Simulation summary

1. missing Si atom near the SiO2/4H-SiC(1-100) interface, on the 4H-SiC side, 3.8 Å from interface 2, site with 4 C nearest neighbors: hybrid DFT (HSE06) (remark: one site in one model; the defect moves or rebonds away from this site; this method missed its lab check) trap energy ET − EV for the +2/+1 transition, with EV of 4H-SiC 1.21 eV, E_CBM − ε(+2/+1) in 4H-SiC 1.93 eV, (+2/+1) charge transition level above the VBM of amorphous SiO2 3.70 eV, EC − Et (+2/+1, a-SiO2) 3.77 eV, trap energy ET − EV for the +1/0 transition, with EV of 4H-SiC 1.89 eV, E_CBM − ε(+1/0) in 4H-SiC 1.24 eV